Computed values

Compound; Space group; Method; Remark; Enthalpy of mixing ΔH_mix from the Cm end members Mg₂GeO₂Se₂ and Mg₂SnO₂Se₂ [meV/atom]
ordered Mg₂Sn₀.₅Ge₀.₅O₂Se₂; Cm; GGA-PBE; doubtful: it includes the strain energy of another functional's geometry; -17.52